Within r²SCAN, Li2Si [R-3m, rhombohedral] is found to have a theoretical band gap Eg of 0.00 eV.